Compound; Case; Functional; Remark; Transition-state energy (relative to the separated reactants) [eV]; Activation barrier (from the adsorbed state) [eV]
amorphous SiO2 with 4.1 OH per nm²; "reaction O-H* + Hf(NMe2)4 → O-Hf(NMe2)3* + HNMe2 (Hf(NMe2)4 = tetrakis(dimethylamido)hafnium) at a full inhibitor layer of pivalic acid (bound by tBuCOOH + OH* → C5H9O2* + H2O; 2.8 per nm²), 1.45 nm² cell"; r2SCAN+rVV10; "not checked against measurements; an unconfirmed saddle; one patch of a glass that a learned potential made; the slab has a lower form"; -0.37; 0.36